We ran HSE06 on r2SCAN geometries on an O atom (bonded to 3 In and 1 Ga at 1.90 to 2.46 Å) in melt-quenched amorphous InGaZnO$_4$ (quench rate 270 K/ps) (non-defective cell, melt-quench realization 6) (remark: such values missed their lab check; a learned potential made the glass) and found that its quadrupole coupling C_Q of ¹⁷O is 2.32 MHz.
When an O atom (bonded to C and Hf; one of 4 alike) of intact adsorbed Hf(OEt)4 on α-cristobalite SiO2(101) with 4.9 single silanols per nm² (coverage 0.61 per nm²) is calculated with r2SCAN ΔSCF on r2SCAN+rVV10 geometries (remark: not checked against measurements; at best metastable, as a reacted form is lower), the core-level O 1s binding-energy shift (relative to O bonded to C and Hf in gaseous Hf(OEt)4) is 0.02 eV, the initial-state part of the O 1s shift (relative to O bonded to C and Hf in gaseous Hf(OEt)4) is 0.59 eV and the final-state (screening) part of the O 1s shift (relative to O bonded to C and Hf in gaseous Hf(OEt)4) is -0.57 eV.
When a carbon–hydrogen defect pair (C$_{i}$–H$_{i}$) in silicon (Si) (net magnetization 0 μB (q = +1), 1 μB (q = 0)) is calculated with HSE06, the transition level above valence band (+1/0) is 0.58 eV and the transition level below conduction band (+1/0) is 0.56 eV.
When a vacancy on the hafnium sublattice in baddeleyite-type hafnium oxide (charge +1, spin 1/2, about C1 symmetry, nucleus: O with 3 Hf at 2.08 to 2.19 Å and 1 O at 2.19 Å, 2.19 Å from the atom with the most spin) is calculated with DD-PBE0 on HSE06 geometries (remark: a lower, rearranged state exists; the state is in doubt), the isotropic ¹⁷O hyperfine coupling a is -54.2 MHz, the axial ¹⁷O hyperfine coupling b (A∥ = a + 2b) is -49.3 MHz, the quadrupole coupling eQVzz/h of ¹⁷O is -5.39 MHz and the net spin on the atom (in its Voronoi cell) is 0.303 electrons.